{"formula": "monoclinic TiPtSr2O6", "sg": "P21/c", "xc": "r²SCAN", "formation energy [eV/atom]": -2.60}
{"formula": "cubic Ta2Cd2O7", "sg": "Fd-3m", "xc": "r2SCAN+U", "formation energy [eV/atom]": -2.60}
{"formula": "Ba2PdH4", "sg": "Pnma", "xc": "r2SCAN+rVV10", "formation energy [eV/atom]": -0.65}
{"formula": "triclinic V5MnNa18Cl36", "sg": "P-1", "xc": "HSE06", "formation energy [eV/atom]": -1.82}
{"formula": "tetragonal Hf24PbSi7O64", "sg": "P-42m", "xc": "r²SCAN", "formation energy [eV/atom]": -3.52}
{"formula": "tetragonal Pt5FeI12", "sg": "I-4m2", "xc": "r2SCAN+rVV10", "formation energy [eV/atom]": -0.04}
{"formula": "monoclinic Hf8RaC2N8", "sg": "Pm", "case": "no spin", "xc": "r²SCAN", "formation energy [eV/atom]": -1.67}
{"formula": "triclinic TcTa7LaSr15O24N8", "sg": "P1", "xc": "r²SCAN", "formation energy [eV/atom]": -2.70}
{"formula": "hexagonal B3S3F3", "sg": "P63/m", "xc": "optB86b-vdW", "formation energy [eV/atom]": -1.47}
{"formula": "rhombohedral Y3O3SeCl", "sg": "R-3m", "xc": "vdW-DF-cx", "formation energy [eV/atom]": -3.27}
{"formula": "monoclinic Cr7Rb3O12", "sg": "C2/m", "xc": "r²SCAN", "formation energy [eV/atom]": -2.26}
{"formula": "triclinic Co12Sr18O35", "sg": "P1", "xc": "r2SCAN+U", "formation energy [eV/atom]": -2.28}
{"formula": "Li3Nb4O8", "sg": "P-3m1", "xc": "r²SCAN", "formation energy [eV/atom]": -2.58}
{"formula": "trigonal Al2Au14Ni43", "sg": "P-3", "xc": "r²SCAN", "formation energy [eV/atom]": 0.02}
{"formula": "trigonal Al2BeO4", "sg": "P-3m1", "experiment": "Al2BeO4 (Pnma): formation enthalpy = -2280 kJ/mol (298 K)", "xc": "r²SCAN", "formation energy [eV/atom]": -3.17}
{"formula": "orthorhombic SnC2N4", "sg": "Pbcn", "xc": "r2SCAN+rVV10", "formation energy [eV/atom]": 0.10}
{"formula": "hexagonal YBaO2", "sg": "P63/mmc", "xc": "r2SCAN+rVV10", "formation energy [eV/atom]": -3.05}
{"formula": "monoclinic WRb2O4", "sg": "C2/m", "xc": "r²SCAN", "formation energy [eV/atom]": -2.36}
{"formula": "tetragonal NiCaN", "sg": "P42/mmc", "xc": "r²SCAN", "formation energy [eV/atom]": -0.76}
{"formula": "Nb2AuSi2Sb2", "sg": "P-4m2", "xc": "r²SCAN", "formation energy [eV/atom]": -0.25}
{"formula": "trigonal Ti4Mg3N4", "sg": "P-3m1", "xc": "r²SCAN", "formation energy [eV/atom]": -1.31}
{"formula": "orthorhombic Al2AcN3", "sg": "Cmc21", "xc": "r²SCAN", "formation energy [eV/atom]": -1.51}
{"formula": "cubic Pd2Rb", "sg": "Fd-3m", "xc": "PBEsol", "formation energy [eV/atom]": 0.13}
{"formula": "monoclinic Bi2GeTeO8", "sg": "C2", "xc": "r²SCAN", "formation energy [eV/atom]": -1.36}
{"formula": "monoclinic Pr5CaLiC2Br10", "sg": "Cm", "xc": "r²SCAN", "formation energy [eV/atom]": -1.72}
{"formula": "V3(BO3)2", "sg": "Pnnm", "xc": "r2SCAN+U", "formation energy [eV/atom]": -2.42}
{"formula": "MoSi", "sg": "P213", "xc": "r²SCAN", "formation energy [eV/atom]": -0.32}
{"formula": "orthorhombic MnCr2C2", "sg": "Cmcm", "xc": "PBEsol", "formation energy [eV/atom]": -0.14}
{"formula": "BiReO4", "sg": "Cmcm", "xc": "r²SCAN", "formation energy [eV/atom]": -1.57}
{"formula": "orthorhombic WAs", "sg": "Pnma", "xc": "r²SCAN", "formation energy [eV/atom]": 0.03}
{"formula": "trigonal CaBa2Te3", "sg": "P-3m1", "xc": "r2SCAN+rVV10", "formation energy [eV/atom]": -2.03}
{"formula": "monoclinic CuNaO2", "sg": "C2/m", "xc": "r²SCAN", "formation energy [eV/atom]": -1.16}